Computed values

- SnTiF₆ (P1̄): r2SCAN+rVV10 energy gain upon hole self-trapping 1.18 eV, separation between the STH level and the top of the valence band 2.59 eV
- sodium-doped CuGaSe₂ containing 27 mol% CuGaS₂, with a dopant concentration of 10^18 cm⁻³, grown at 950 °C with anion and copper shares of 0.9 and 0.9 respectively: VASP (PBEsol) log₁₀(compensating charge density/cm⁻³) 18.26, supersaturation of the dopant -0.421 eV
- (0001) Nb₃C₂O₂ surface (R3̄m): DFT (r2SCAN) γ_surf 0.08 J/m²
- Gd3Y2Pt2In (I-42m), interstitial H: DFT (r2SCAN) E_b of one added H atom 1.17 eV, partial atomic volume of a single added H atom -1.0 Å³, M_tot(host cell + one H atom) − M_tot(host cell) 0.36 μB
- (101̄1) RhH₃F₆ surface (R3̄): r2SCAN+rVV10 E_vac − E_VBM 7.33 eV
- InMgBr₃ (Pnma): hybrid DFT (HSE06) theoretical band gap 2.45 eV
- Si:Ga ([Ga] = 10^19.55 cm⁻³) grown at 900 °C: VASP (PBEsol) (remark: in holes, at the solubility limit) log10 of the doping limit in cm⁻³ 19.88
- CaAs2O6 (P-31m): DFT (r2SCAN) ε_∞ 3.35, frequency of the lowest Γ-point optical mode 193 cm^-1, highest zone-centre vibrational frequency including the LO shift 786 cm^-1
- MgBe2N2 (Pnma): r2SCAN+rVV10 theoretical band gap 4.69 eV
- CoRhO₄H₂ (Pm): r2SCAN+rVV10 E_form -1.16 eV per atom
- (100) BeB₂C₂ surface (Pmmn): r2SCAN+rVV10 γ_surf 1.24 J/m²
- zinc-doped CuAlS₂ containing 10 mol% CuGaS₂, with a dopant concentration of 10^18.5 cm⁻³, grown at 950 °C with anion and copper shares of 1 and 1 respectively: VASP (PBEsol with hybrid band edges) log₁₀(solubility/cm⁻³) 21.09, supersaturation of the dopant -0.746 eV
- ThOS (P4/nmm): hybrid DFT (HSE06) E_form -3.24 eV per atom
- Cu₂O with Na impurities at 10^17.5 cm⁻³, grown at 575 °C under conditions corresponding to 1 on a scale from anion-poor (0) to anion-rich (1): HSE06 defect energies in mass-action equilibrium (remark: an upper limit) log₁₀(compensating charge density/cm⁻³) 12
- Ba2ZnO3 (Immm): DFT (r2SCAN) magnetic moment per atom 0.00 μ_B/atom
- CdCa₂As₂ (Cmc2₁), neutral Cd-site vacancy (V_Cd): DFT (r2SCAN) vacancy-induced change in total magnetic moment 0.00 μB